Simulation summary

1. Ruddlesden-Popper Sr$_4$Ti$_3$O$_{10}$ supercell (2 f.u.) in which Hf replaces 1 of the Ti atoms, stress-free, space group C2/m, the ideal Ruddlesden-Popper cell's axes a ≤ b, single domain at 0 K and fixed strain: LDA (remark: the same calculation in r2SCAN+rVV10 missed its lab check) permittivity between fields of ±1 MV/cm (along a) 102, polarization induced by 1 MV/cm (along a) 8.91 μC/cm², energy density stored at 1 MV/cm (along a) 4.10 J/cm³